Relaxed structures from a DFT study of Cd on Al's site at the Sb core of the 30° Shockley partial in AlSb (F-43m)

They can include metastable forms and reference structures, such as a clean host or a free molecule. Learned potentials proposed many of the starting structures, and made any amorphous part.

The defect in the dipole's cell (Al287CdSb288, charge -1), relaxed in r2SCAN:
576
Lattice="23.3494 -21.4254 1.0394 22.1577 21.4254 -0.9375 0 0 17.4789" pbc="T T T"
Sb 13.627 10.272 -0.399
Al 16.162 11.143 -0.261
Al 31.295 11.138 -0.332
Sb 18.727 6.678 -0.211
Sb 26.31 6.666 -0.179
Al 21.254 7.557 -0.176
Al 28.825 7.552 -0.239
Sb 21.229 10.232 -0.189
Sb 28.791 10.224 -0.243
Al 23.753 11.118 -0.185
Sb 16.191 13.822 -0.231
Al 18.728 14.701 -0.154
Al 26.272 14.683 -0.18
Sb 23.874 3.102 -0.09
Al 18.79 4.003 -0.138
Al 26.386 3.994 -0.118
Sb 23.754 13.793 -0.145
Sb 18.795 17.376 -0.061
Sb 26.296 17.355 -0.095
Al 24 0.43 0.041
Al 16.561 0.458 0.048
Al 21.332 18.282 -0.035
Sb 14.106 -0.488 0.133
Al 14.142 -3.163 0.294
Al 29.271 -3.118 0.255
Sb 31.911 -7.556 0.423
Sb 34.465 -3.908 0.418
Al 11.686 -6.864 0.497
Al 34.446 -6.613 0.526
Sb 11.712 -4.236 0.503
Sb 9.137 -7.633 0.64
Al 6.642 -3.163 0.778
Al 37.026 -3.067 0.913
Sb 6.69 -0.481 0.946
Al 4.249 0.481 1.05
Sb 44.9 -0.464 1.167
Al 42.4 0.443 1.232
Sb 4.581 3.138 1.33
Sb 37.193 -0.406 1.366
Al 7.154 3.992 1.362
Sb 7.249 6.68 1.487
Al 37.578 4.076 1.614
Sb 37.621 6.738 1.653
Al 9.798 7.577 1.685
Sb 35.071 3.256 1.807
Al 32.587 7.617 1.802
Sb 32.569 10.277 1.829
Al 12.343 11.174 1.76
Sb 12.513 3.024 1.911
Sb 14.906 6.673 1.86
Sb 30.095 6.677 1.937
Sb 17.431 10.242 1.937
Sb 10.448 -0.662 1.989
Al 14.986 3.987 1.99
Al 30.159 4.001 2.003
Sb 22.526 6.668 2.017
Al 17.436 7.56 1.959
Al 25.046 7.553 2.007
Sb 25.014 10.227 1.996
Al 19.962 11.125 1.994
Al 27.532 11.112 1.951
Sb 19.98 13.803 2.034
Sb 27.524 13.782 1.987
Sb 32.741 -0.454 2.12
Sb 20.078 3.111 2.069
Sb 27.654 3.105 2.07
Al 22.598 3.994 2.081
Al 22.507 14.695 2.051
Sb 22.56 17.371 2.144
Al 25.084 18.278 2.119
Sb 25.303 -0.462 2.22
Al 20.235 0.443 2.245
Al 27.813 0.433 2.182
Sb 17.729 -0.453 2.292
Al 12.85 0.431 2.292
Sb 20.397 -18.302 2.394
Al 22.917 -17.396 2.357
Sb 22.994 -14.719 2.439
Al 25.525 -13.831 2.448
Al 22.993 -6.692 2.448
Sb 22.931 -4.019 2.375
Al 17.876 -3.124 2.404
Al 25.452 -3.133 2.381
Al 17.974 -13.81 2.503
Sb 25.55 -11.152 2.481
Sb 17.979 -11.14 2.531
Al 20.496 -10.253 2.482
Al 28.085 -10.266 2.529
Sb 20.473 -7.58 2.464
Sb 28.075 -7.586 2.5
Al 15.422 -6.708 2.547
Sb 15.376 -4.035 2.495
Sb 30.565 -4.009 2.482
Al 33.092 -3.077 2.534
Al 30.607 -6.686 2.583
Al 10.403 -3.273 2.614
Al 35.055 0.718 2.617
Sb 33.157 -11.153 2.705
Al 12.937 -10.289 2.672
Sb 12.922 -7.627 2.707
Sb 35.717 -7.552 2.744
Al 7.878 -6.76 2.842
Sb 7.893 -4.1 2.908
Al 38.267 -6.702 2.983
Al 8.172 0.461 2.994
Sb 38.326 -4.023 3.073
Al 40.888 -3.146 3.172
Sb 3.076 -0.466 3.242
Al 0.586 0.454 3.305
Sb 41.15 -0.476 3.399
Al 38.653 0.396 3.503
Sb 8.512 3.088 3.537
Sb 38.8 3.098 3.748
Sb 11.074 6.605 3.903
Al 36.367 7.608 3.858
Al 11.109 3.89 3.952
Al 33.867 4.177 4.003
Sb 33.829 6.816 3.993
Al 13.607 7.541 4.022
Sb 13.61 10.242 3.971
Al 31.311 11.135 4.036
Al 28.833 7.565 4.127
Sb 28.798 10.236 4.125
Al 16.148 11.13 4.109
Sb 16.173 13.815 4.143
Sb 16.291 3.108 4.203
Sb 31.426 3.105 4.174
Al 18.813 3.997 4.249
Al 26.387 3.995 4.248
Sb 18.726 6.672 4.159
Sb 26.319 6.669 4.188
Al 21.254 7.557 4.195
Sb 21.233 10.234 4.18
Al 23.757 11.123 4.185
Sb 23.77 13.801 4.223
Al 18.713 14.694 4.221
Al 26.291 14.695 4.189
Al 31.52 0.409 4.33
Sb 23.878 3.105 4.275
Sb 18.772 17.371 4.322
Sb 26.347 17.374 4.271
Al 21.308 18.276 4.342
Sb 21.538 -0.458 4.417
Sb 29.02 -0.462 4.412
Al 24.041 0.435 4.396
Sb 24.15 -18.293 4.542
Al 16.416 0.443 4.454
Al 19.144 -17.405 4.595
Al 26.684 -17.39 4.556
Sb 26.783 -14.713 4.639
Al 21.734 -13.828 4.632
Sb 24.261 -7.585 4.642
Sb 19.152 -4.023 4.583
Sb 26.732 -4.027 4.589
Al 21.662 -3.129 4.551
Al 29.257 -3.124 4.632
Sb 13.898 -0.5 4.589
Sb 19.215 -14.725 4.671
Al 29.33 -13.834 4.696
Sb 21.753 -11.15 4.664
Sb 29.361 -11.146 4.728
Al 16.722 -10.259 4.726
Al 24.278 -10.261 4.661
Sb 16.699 -7.591 4.716
Al 19.211 -6.695 4.651
Al 26.79 -6.701 4.671
Al 14.109 -3.159 4.685
Sb 14.215 -11.163 4.824
Sb 31.914 -7.544 4.798
Sb 34.484 -3.906 4.783
Al 31.897 -10.237 4.858
Al 11.627 -6.696 4.875
Al 34.452 -6.612 4.893
Sb 11.592 -4.001 4.888
Sb 9.133 -7.624 5.012
Al 6.715 -3.154 5.135
Sb 6.983 -0.473 5.238
Al 35.115 0.715 5.232
Al 37.067 -3.102 5.262
Al 4.452 0.452 5.375
Sb 44.817 -0.467 5.564
Al 42.32 0.445 5.641
Sb 37.429 -0.475 5.715
Sb 4.642 3.125 5.673
Al 7.208 3.995 5.723
Sb 7.252 6.68 5.846
Al 37.602 4.079 5.952
Sb 37.629 6.74 6.022
Sb 35.113 3.233 6.131
Al 9.804 7.537 6.054
Al 12.344 11.167 6.13
Sb 12.406 3.042 6.24
Sb 14.898 6.657 6.242
Al 32.581 7.625 6.206
Sb 32.568 10.282 6.213
Al 14.953 3.971 6.339
Al 30.149 4.006 6.34
Sb 30.089 6.681 6.306
Al 17.437 7.55 6.329
Sb 17.426 10.232 6.303
Al 27.532 11.108 6.322
Sb 20.101 3.11 6.446
Sb 27.647 3.106 6.438
Sb 22.531 6.669 6.385
Al 25.051 7.553 6.373
Sb 25.014 10.226 6.365
Al 19.96 11.118 6.361
Sb 19.982 13.796 6.398
Sb 27.519 13.777 6.363
Al 22.51 14.693 6.415
Sb 32.96 -0.393 6.473
Al 22.615 3.996 6.455
Sb 22.571 17.37 6.501
Al 25.095 18.285 6.471
Sb 17.77 -0.464 6.601
Sb 25.273 -0.466 6.611
Al 20.267 0.44 6.581
Al 27.771 0.434 6.582
Al 22.9 -17.393 6.735
Sb 20.377 -18.301 6.771
Sb 22.987 -14.716 6.811
Al 25.517 -13.819 6.821
Sb 20.471 -7.58 6.84
Al 22.991 -6.694 6.821
Sb 15.389 -4.055 6.847
Sb 22.927 -4.022 6.751
Sb 30.589 -3.985 6.848
Al 17.886 -3.134 6.761
Al 25.447 -3.135 6.754
Al 12.676 0.425 6.815
Al 17.98 -13.808 6.869
Sb 17.981 -11.139 6.903
Sb 25.549 -11.142 6.852
Al 20.497 -10.252 6.854
Al 28.085 -10.258 6.901
Sb 28.084 -7.576 6.87
Al 15.432 -6.723 6.907
Al 33.123 -3.042 6.892
Al 12.937 -10.295 7.008
Sb 12.927 -7.635 7.003
Al 30.617 -6.667 6.955
Sb 33.167 -11.186 7.057
Sb 35.711 -7.558 7.116
Al 7.871 -6.767 7.22
Al 10.379 -3.279 7.194
Sb 7.868 -4.108 7.312
Al 38.258 -6.702 7.365
Sb 38.305 -4.02 7.471
Sb 3.127 -0.456 7.529
Al 40.864 -3.139 7.555
Al 0.628 0.455 7.616
Al 8.005 0.486 7.557
Sb 10.374 -0.664 7.812
Sb 41.052 -0.461 7.821
Sb 8.463 3.115 7.946
Al 38.548 0.471 7.963
Sb 38.779 3.145 8.133
Al 36.363 7.613 8.225
Al 11.062 3.918 8.335
Al 33.867 4.054 8.346
Sb 11.064 6.62 8.29
Sb 13.61 10.243 8.342
Sb 33.854 6.725 8.352
Al 13.605 7.545 8.401
Al 31.296 11.136 8.408
Sb 31.391 3.133 8.533
Sb 18.731 6.679 8.53
Al 28.826 7.552 8.501
Sb 28.792 10.223 8.497
Al 16.152 11.123 8.479
Sb 16.183 13.806 8.508
Al 31.606 0.471 8.616
Sb 16.285 3.108 8.553
Al 18.807 4.006 8.605
Al 26.393 3.995 8.622
Sb 26.312 6.667 8.561
Al 21.26 7.559 8.564
Sb 21.23 10.234 8.55
Al 23.755 11.12 8.555
Sb 23.757 13.795 8.594
Al 18.721 14.692 8.585
Al 26.275 14.687 8.56
Sb 26.302 17.361 8.644
Sb 29.097 -0.449 8.746
Sb 23.884 3.101 8.65
Sb 18.79 17.369 8.678
Al 21.329 18.278 8.703
Sb 21.497 -0.46 8.802
Al 24.006 0.43 8.781
Al 16.578 0.451 8.792
Sb 24.175 -18.293 8.894
Al 26.716 -17.394 8.902
Al 21.652 -3.13 8.924
Sb 14.124 -0.496 8.885
Al 19.137 -17.397 8.973
Sb 19.212 -14.719 9.044
Sb 26.788 -14.716 8.998
Al 21.732 -13.824 9.004
Sb 21.755 -11.147 9.034
Al 24.279 -10.256 9.033
Sb 24.266 -7.58 9.011
Al 19.2 -6.695 9.024
Al 26.795 -6.694 9.039
Sb 19.14 -4.022 8.958
Sb 26.742 -4.018 8.956
Al 14.148 -3.176 9.04
Al 29.269 -3.114 8.995
Al 29.334 -13.843 9.069
Sb 29.362 -11.155 9.095
Al 16.712 -10.265 9.098
Sb 16.687 -7.596 9.091
Sb 14.192 -11.143 9.195
Al 31.903 -10.263 9.218
Sb 31.912 -7.564 9.162
Al 11.689 -6.87 9.239
Sb 11.716 -4.241 9.247
Sb 34.464 -3.912 9.157
Al 34.445 -6.618 9.266
Sb 9.139 -7.635 9.38
Al 6.648 -3.15 9.511
Al 37.025 -3.07 9.653
Sb 6.699 -0.458 9.672
Al 4.249 0.484 9.785
Sb 44.896 -0.467 9.903
Al 42.397 0.442 9.97
Sb 37.191 -0.409 10.106
Sb 4.608 3.141 10.056
Al 7.184 4.004 10.135
Sb 7.241 6.686 10.234
Al 37.576 4.076 10.354
Sb 37.62 6.738 10.393
Sb 35.07 3.256 10.548
Al 9.797 7.537 10.451
Al 32.587 7.616 10.542
Al 12.344 11.165 10.504
Sb 12.442 3.069 10.561
Sb 14.909 6.675 10.613
Sb 32.569 10.276 10.569
Sb 10.439 -0.67 10.737
Al 14.972 3.995 10.7
Al 30.161 4.001 10.744
Sb 30.095 6.677 10.677
Al 17.445 7.56 10.702
Al 25.048 7.554 10.746
Sb 17.429 10.24 10.678
Sb 25.015 10.227 10.735
Al 19.961 11.124 10.733
Al 27.532 11.112 10.69
Sb 27.524 13.782 10.726
Sb 20.092 3.109 10.806
Sb 27.656 3.106 10.811
Al 22.609 3.995 10.82
Sb 22.528 6.668 10.757
Sb 19.978 13.801 10.773
Al 22.506 14.694 10.79
Sb 32.74 -0.454 10.859
Al 27.814 0.434 10.923
Sb 22.559 17.37 10.882
Al 25.082 18.278 10.855
Sb 17.739 -0.457 11.035
Sb 25.305 -0.463 10.962
Al 12.828 0.444 11.002
Al 20.243 0.441 10.985
Sb 20.393 -18.302 11.129
Al 22.91 -17.394 11.089
Sb 22.932 -4.02 11.117
Al 17.882 -3.129 11.143
Al 25.453 -3.133 11.121
Sb 22.992 -14.718 11.177
Al 17.974 -13.811 11.243
Al 25.522 -13.826 11.187
Sb 25.547 -11.148 11.219
Al 20.496 -10.253 11.223
Sb 20.473 -7.58 11.205
Sb 28.073 -7.585 11.238
Al 22.993 -6.693 11.189
Sb 15.386 -4.049 11.233
Sb 30.563 -4.008 11.219
Sb 17.98 -11.142 11.272
Al 28.081 -10.264 11.268
Al 15.426 -6.719 11.285
Al 30.605 -6.684 11.318
Al 33.091 -3.077 11.273
Sb 33.165 -11.185 11.432
Al 12.937 -10.292 11.413
Sb 12.923 -7.63 11.45
Al 10.405 -3.283 11.36
Al 35.054 0.717 11.357
Sb 35.716 -7.56 11.482
Al 7.877 -6.759 11.578
Sb 7.89 -4.098 11.642
Al 38.265 -6.707 11.723
Al 8.161 0.461 11.744
Sb 38.325 -4.027 11.812
Al 40.887 -3.148 11.911
Sb 3.074 -0.466 11.974
Al 0.583 0.453 12.038
Sb 41.15 -0.478 12.137
Al 38.653 0.396 12.241
Sb 8.501 3.083 12.306
Sb 38.8 3.098 12.487
Al 36.367 7.607 12.598
Al 11.101 3.886 12.696
Al 33.868 4.177 12.744
Sb 11.071 6.602 12.667
Sb 33.829 6.816 12.734
Sb 13.61 10.241 12.715
Al 13.604 7.541 12.778
Al 31.31 11.137 12.775
Sb 16.281 3.11 12.916
Sb 31.426 3.105 12.916
Sb 18.725 6.671 12.902
Sb 26.32 6.67 12.928
Al 21.253 7.556 12.935
Al 28.833 7.565 12.867
Sb 21.232 10.232 12.919
Sb 28.798 10.236 12.865
Al 16.148 11.129 12.853
Al 23.756 11.121 12.924
Sb 16.173 13.815 12.883
Al 26.288 14.691 12.928
Sb 23.879 3.105 13.017
Al 18.806 3.995 12.97
Al 26.388 3.996 12.989
Sb 23.767 13.798 12.962
Al 18.713 14.694 12.961
Sb 26.338 17.369 13.009
Al 24.042 0.435 13.137
Al 31.521 0.409 13.07
Sb 18.772 17.371 13.061
Al 21.308 18.277 13.08
Sb 21.539 -0.458 13.16
Sb 29.02 -0.462 13.152
Al 16.408 0.446 13.184
Sb 24.146 -18.293 13.267
Al 19.143 -17.405 13.334
Al 26.678 -17.386 13.276
Sb 19.153 -4.024 13.326
Sb 26.732 -4.027 13.329
Al 21.662 -3.129 13.292
Sb 13.889 -0.494 13.301
Sb 19.215 -14.725 13.411
Sb 26.781 -14.71 13.375
Al 21.733 -13.828 13.371
Sb 21.752 -11.15 13.404
Al 24.278 -10.261 13.403
Sb 24.261 -7.585 13.383
Al 19.211 -6.695 13.392
Al 26.79 -6.701 13.411
Al 14.107 -3.154 13.403
Al 29.257 -3.124 13.371
Al 29.328 -13.829 13.453
Sb 29.36 -11.143 13.465
Al 16.722 -10.26 13.468
Sb 16.701 -7.592 13.458
Sb 31.914 -7.546 13.525
Sb 34.484 -3.906 13.52
Sb 14.216 -11.163 13.565
Al 31.898 -10.239 13.583
Al 11.627 -6.694 13.616
Al 34.452 -6.612 13.63
Sb 11.593 -3.999 13.634
Sb 9.132 -7.621 13.75
Al 6.705 -3.165 13.871
Al 37.067 -3.101 14
Sb 6.963 -0.491 13.973
Al 35.115 0.715 13.972
Al 4.441 0.453 14.109
Sb 44.819 -0.466 14.302
Al 42.322 0.445 14.378
Sb 4.602 3.127 14.393
Sb 37.43 -0.474 14.454
Al 7.155 3.991 14.479
Sb 7.258 6.681 14.588
Al 37.605 4.078 14.692
Sb 37.63 6.74 14.762
Al 9.806 7.573 14.817
Sb 12.435 3.025 14.905
Sb 35.115 3.232 14.871
Al 32.58 7.627 14.945
Al 12.343 11.178 14.872
Sb 14.892 6.654 14.991
Sb 30.088 6.681 15.046
Sb 17.427 10.232 15.045
Sb 32.567 10.284 14.952
Al 14.936 3.961 15.054
Al 30.148 4.006 15.081
Sb 22.529 6.668 15.125
Al 17.427 7.549 15.07
Al 25.049 7.552 15.113
Sb 25.013 10.225 15.105
Al 19.96 11.118 15.101
Al 27.531 11.108 15.061
Sb 19.983 13.797 15.138
Sb 27.518 13.777 15.102
Sb 32.961 -0.393 15.212
Sb 20.086 3.112 15.179
Sb 27.646 3.106 15.18
Al 22.604 3.995 15.191
Al 22.51 14.693 15.154
Sb 22.569 17.37 15.241
Al 25.093 18.284 15.211
Sb 17.759 -0.458 15.337
Al 20.258 0.443 15.318
Al 27.77 0.433 15.323
Sb 25.272 -0.466 15.352
Sb 20.38 -18.301 15.507
Al 22.903 -17.394 15.469
Sb 22.988 -14.717 15.549
Sb 22.927 -4.021 15.493
Al 17.879 -3.128 15.497
Al 25.447 -3.135 15.495
Al 12.667 0.445 15.525
Al 17.98 -13.808 15.61
Al 25.518 -13.822 15.561
Sb 17.981 -11.138 15.646
Sb 25.551 -11.143 15.59
Al 20.497 -10.252 15.595
Al 28.087 -10.257 15.642
Sb 20.471 -7.579 15.581
Sb 28.084 -7.575 15.609
Al 15.429 -6.715 15.643
Al 22.991 -6.694 15.562
Sb 15.382 -4.046 15.578
Sb 30.59 -3.987 15.585
Al 33.123 -3.043 15.631
Al 12.936 -10.293 15.748
Sb 12.926 -7.633 15.743
Al 30.619 -6.67 15.689
Sb 33.161 -11.158 15.783
Sb 35.713 -7.549 15.853
Al 10.374 -3.256 15.935
Al 7.87 -6.764 15.958
Al 38.26 -6.696 16.104
Sb 7.866 -4.106 16.05
Sb 38.307 -4.015 16.21
Al 40.867 -3.136 16.295
Sb 3.126 -0.457 16.27
Al 7.956 0.477 16.296
Al 0.629 0.455 16.356
Sb 10.357 -0.639 16.542
Sb 41.056 -0.459 16.561
Al 38.55 0.472 16.702
Sb 8.359 3.077 16.656
Sb 38.784 3.146 16.872
Sb 11.065 6.715 17.025
Al 36.364 7.614 16.964
Cd 11.032 3.913 17.123
Al 33.867 4.055 17.085
Sb 33.854 6.726 17.091
Al 13.587 7.58 17.136
Sb 16.269 3.113 17.289
Sb 31.391 3.132 17.273
Al 31.606 0.47 17.355
Sb 21.49 -0.456 17.54
Sb 29.098 -0.452 17.486
Sb 24.167 -18.293 17.634
Al 26.707 -17.397 17.644
Al 19.143 -17.398 17.713
Sb 26.789 -14.718 17.737
Al 21.734 -13.826 17.744
Sb 19.133 -4.018 17.696
Sb 26.743 -4.018 17.696
Al 21.646 -3.127 17.663
Sb 19.214 -14.72 17.783
Al 29.337 -13.844 17.807
Sb 29.364 -11.154 17.834
Sb 21.757 -11.148 17.774
Al 16.71 -10.259 17.838
Al 24.282 -10.259 17.773
Sb 16.683 -7.588 17.831
Sb 24.268 -7.582 17.751
Al 19.197 -6.691 17.763
Al 26.797 -6.694 17.779
Sb 14.192 -11.142 17.934
Al 31.903 -10.252 17.957
